| compound | symmetry | theory | result |
|---|---|---|---|
| Ca6AuAl | C2/m | PET-OMAD-S (machine-learned potential) | shear modulus (Hill average) 12.57 GPa; Young's modulus (Hill average) 31.96 GPa |
| AgScSe2 | P4/mmm | PET-OMat-S (machine-learned potential) | shear modulus (Hill average) 21.26 GPa; Young's modulus (Hill average) 58.25 GPa; elastic constant C11 104.7 GPa; elastic constant C12 59.50 GPa; elastic constant C13 54.91 GPa; elastic constant C33 125.2 GPa |